- interstitial H atom close to the interface of amorphous HfO$_2$ with single-layer WSe$_2$, depth 0.4 Å in 1L-WSe$_2$ (from interface 2), 1 O neighbours at q = +1, 2 Hf neighbours at q = -1: HSE06+D3(BJ) (remark: one site in one model; this method missed its lab check) A$_{iso}$(183W) of the atom with the highest spin population, q = 0 36.1 MHz